First-principles data

amorphous HfO2 bearing 6.7 OH groups per square nanometer, O atom (bonded to S, and to Hf of the surface) of intact adsorbed SOCl2, at a coverage of 0.84/nm² | PBEsol ΔSCF on r²SCAN+rVV10 geometries (remark: not checked against measurements; one small patch, and a learned potential made the glass; at best metastable, as a reacted form is lower) | O 1s core-level shift (CLS) from the line of O bound to S in gas-phase SOCl2 -1.77 eV
wurtzite AlN, zirconium substituting for aluminum next to oxygen substituting for nitrogen, charge 0, spin 1, about Cs symmetry, nucleus: O with 3 Al at 1.82 to 1.97 Å and 1 Zr at 2.21 Å, part of the defect, 2.21 Å from the atom with the most spin | HSE06 (remark: the ground state is unsure) | smallest-magnitude principal value of the ¹⁷O hyperfine tensor -11.4 MHz | intermediate-magnitude principal value of the ¹⁷O hyperfine tensor -15.6 MHz | oxygen-17 hyperfine interaction tensor eigenvalue farthest from zero -24.9 MHz | core-polarization contribution to the ¹⁷O isotropic hyperfine coupling constant 3.16 MHz